According to PBEsol, Y2CaSe4 (space group Fd-3m, cubic) has a ΔEf of -1.87 eV per atom.

At the revPBE+D3(BJ) level, hcp Ag (space group P63/mmc, hexagonal) (under biaxial strain of -1% in the (0001) plane) shows a lowest zone-centre optic mode frequency (negative when imaginary) of 74.65 cm⁻¹.